Compound, Space group, Functional, Result
Sc2AsS, "R-3m, #166", r²SCAN+rVV10, elongation ratio of the Wulff shape 1; flatness of the minimum-surface-energy crystal shape 1; surface area fraction of the dominant form on the equilibrium crystal shape 100 %; weighted surface energy γ̄ (Wulff shape) 0.841 J/m²; 5 nm particle formation energy -1.754 eV atom⁻¹; sphericity of the Wulff shape 0.81
HgPm2Se, "P4/mmm, #123", r²SCAN, elongation ratio of the Wulff shape 1.07; flatness of the minimum-surface-energy crystal shape 1; weighted surface energy γ̄ (Wulff shape) 0.74 J/m²; 5 nm particle formation energy -1.102 eV atom⁻¹; {001} Wulff area fraction 27.3 %
Co3Fe2Ge, "P-3m1, #164", r²SCAN, elongation ratio of the Wulff shape 1; flatness of the minimum-surface-energy crystal shape 1.04; weighted surface energy γ̄ (Wulff shape) 2.29 J/m²; 5 nm particle formation energy -0.001 eV atom⁻¹; sphericity of the Wulff shape 0.95
chalcopyrite CdSiAs2, -, r²SCAN+rVV10, elongation ratio of the Wulff shape 1; flatness of the minimum-surface-energy crystal shape 1; surface area fraction of the dominant form on the equilibrium crystal shape 54 %; weighted surface energy γ̄ (Wulff shape) 0.79 J/m²; 5 nm particle formation energy -0.037 eV atom⁻¹; sphericity of the Wulff shape 0.92
VRhAs, Pnma, r²SCAN, elongation ratio of the Wulff shape 1.03; flatness of the minimum-surface-energy crystal shape 1.09; surface area fraction of the dominant form on the equilibrium crystal shape 38 %; weighted surface energy γ̄ (Wulff shape) 1.601 J/m²; 5 nm particle formation energy -0.431 eV atom⁻¹; sphericity of the Wulff shape 0.94
Sr2MgPt7P3, I-4m2, r²SCAN, elongation ratio of the Wulff shape 1; flatness of the minimum-surface-energy crystal shape 1.1; weighted surface energy γ̄ (Wulff shape) 1.08 J/m²; 5 nm particle formation energy -0.827 eV atom⁻¹; sphericity of the Wulff shape 0.91
GdCa2O3, "P-3m1, #164", r²SCAN+rVV10, elongation ratio of the Wulff shape 1; flatness of the minimum-surface-energy crystal shape 1.02; weighted surface energy γ̄ (Wulff shape) 1.00 J/m²; 5 nm particle formation energy -3.059 eV atom⁻¹
Al7Hf6, "R-3m, #166", r²SCAN, elongation ratio of the Wulff shape 1; flatness of the minimum-surface-energy crystal shape 1.048; surface area fraction of the dominant form on the equilibrium crystal shape 25 %; weighted surface energy γ̄ (Wulff shape) 1.94 J/m²; 5 nm particle formation energy -0.218 eV atom⁻¹; sphericity of the Wulff shape 0.97
CrB-type ZrSi, -, r²SCAN, elongation ratio of the Wulff shape 1.22; flatness of the minimum-surface-energy crystal shape 1.011; surface area fraction of the dominant form on the equilibrium crystal shape 72 %; weighted surface energy γ̄ (Wulff shape) 1.73 J/m²; 5 nm particle formation energy -0.724 eV atom⁻¹; sphericity of the Wulff shape 0.89
tetragonal WSrO4, -, r²SCAN+U, elongation ratio of the Wulff shape 1; flatness of the minimum-surface-energy crystal shape 1.175; surface area fraction of the dominant form on the equilibrium crystal shape 38 %; weighted surface energy γ̄ (Wulff shape) 0.64 J/m²; 5 nm particle formation energy -2.753 eV atom⁻¹; sphericity of the Wulff shape 0.94
ThLa4N4, "R-3m, #166", r²SCAN, elongation ratio of the Wulff shape 1; flatness of the minimum-surface-energy crystal shape 1.548; surface area fraction of the dominant form on the equilibrium crystal shape 37 %; weighted surface energy γ̄ (Wulff shape) 0.75 J/m²; 5 nm particle formation energy -1.312 eV atom⁻¹; sphericity of the Wulff shape 0.86
Sc5SbS4, "Immm, #71", r²SCAN, elongation ratio of the Wulff shape 1.01; flatness of the minimum-surface-energy crystal shape 1.05; surface area fraction of the dominant form on the equilibrium crystal shape 60 %; weighted surface energy γ̄ (Wulff shape) 0.524 J/m²; 5 nm particle formation energy -1.754 eV atom⁻¹; sphericity of the Wulff shape 0.83